First-principles data

Ni2AuIn [#123] by LAK -> formation energy per atom -0.01 eV/atom
CuAg [#164] by HSE06 hybrid DFT -> mean density of states in a window of roughly ±0.2 eV centred on EF 0.238 states/eV per atom